BEEF-vdW run on Sc₈C₄S₂TeSe (Imm2) (remark: doubtful: it includes the strain energy of another functional's geometry) finished: energy of mixing from Sc4C2SSe and Sc4C2STe in the P-6m2 structure = 12.24 meV/atom